Calculated properties

| compound | symmetry | case | theory | result | experiment |
|---|---|---|---|---|---|
| Na4SnO3 | Cc | - | r2SCAN meta-GGA | volume 16.4 Å³/atom | - |
| SnTi6BSb | P-6 | no spin | r2SCAN meta-GGA | energy of formation -0.54 eV/atom | - |
| lanthanum phosphate | Cmcm | - | HSE06 hybrid DFT | calculated band gap 7.55 eV | LaPO4 (P21/c): band gap = 8.7 eV |
| FeClF2 | P4212 | - | r²SCAN+rVV10 | net moment 0.00 μB/atom | - |
| BaSiB2O6 | P21/c | - | r2SCAN meta-GGA | density 4.05 g/cm³; energy above competing phases 37 meV/atom; cohesive energy 6.55 eV/atom | - |
| TiLaAsO | P4/nmm | - | r2SCAN meta-GGA | volume 19.6 Å³/atom | - |
| SnSm2S5 | Pbam | - | GGA-PBE | energy of formation -1.44 eV/atom | - |
| ordered Sn0.25Ge0.25Si0.5S2 | P-4 | - | r²SCAN+rVV10 | density 2.97 g/cm³; energy above competing phases 24 meV/atom; cohesive energy 4.06 eV/atom | - |
| Lu3O4Cl | P4/mmm | - | HSE06 hybrid DFT | calculated band gap 2.24 eV | - |
| TaW3SiP | C2 | - | r2SCAN meta-GGA | bulk modulus 285 GPa | - |
| Th(BH4)4 | I-42m | - | r²SCAN+rVV10 | net moment 0.00 μB/atom | - |
| CdPoO3 | Pna21 | - | r²SCAN+rVV10 | net moment 0.00 μB/atom | - |